First-principles data

Within PBE, rhombohedral TlIn(11-20) [R-3m] (8.7 Å thick film) is found to have a calculated bandgap energy of 0.00 eV. As measured, bulk TlIn (phase not stated) has a band gap of 0 eV (a metal, no gap). trigonal PdNiIn3 [P3m1] was studied in PET-OMat-S (machine-learned potential) (remark: without LO-TO splitting), where its maximum zone-center phonon frequency (no LO-TO splitting) equals 194 cm⁻¹. monoclinic TaNb3N4O4 [Cm] was studied in PBEsol, where its enthalpy of mixing ΔH_mix from the C2/m end members TaNO and NbNO equals 4.041 meV per atom. thortveitite-type zinc pyrovanadate(1 1 0) (10.1 Å thick film) was studied in HSE06, where its conduction band minimum below the vacuum level equals 4.84 eV. Within PBE+D3, MgZn7S8 [P3m1] (remark: doubtful: it includes the strain energy of another functional's geometry) is found to have an enthalpy of mixing ΔH_mix from the P63mc end members ZnS and MgS of 10.30 meV per atom. I_Se (next to 3 Mo) in trigonal WMoS2Se2 [P3m1] (substituted fraction x = 1/8) was studied in PBE+D3(BJ), where its a-axis length equals 3.222 Å, its c equals 12.55 Å, its mean dopant-site bond length (CN = 3) equals 2.778 Å and its per-atom volume change ΔV/V0 equals 1.719 %. BaSrTi2O6 [P4/mmm] was studied in MACE-MPA-0+D3(BJ) (machine-learned potential), where its volume equals 12.4 Å3/atom. wurtzite aluminum monophosphide [P63mc] was studied in PET-OMat-S (machine-learned potential), where its heat of formation equals -0.63 eV per atom. When AlP (F-43m) is measured, the formation enthalpy is -166.5 kJ/mol (single crystal, 298 K). orthorhombic HfZr2N3(0 0 1) [Immm] (19.3 Å thick film) was studied in PBEsol, where its surface energy per unit area equals 2.83 J/m². Within PBEsol, cubic CsRb [Pm-3m] is found to have a calculated bandgap energy of 0.00 eV. Neutral Vac_Li (site 3 of 6) in hexagonal Li11Mg [P-6m2] (48-site supercell) was studied in PBEsol, where its mean outward relaxation of the nearest neighbours around the defect equals -0.020 Å and its maximum host-atom displacement equals 0.096 Å. Within B3LYP, neutral Vac_O (site 5 of 6) in alpha-Bi2SeO5 [Aem2] (32-site supercell) is found to have a calculated widest gap in the density of states around EF of 3.180 eV and a calculated energy separation between the highest filled and lowest empty states of 3.180 eV.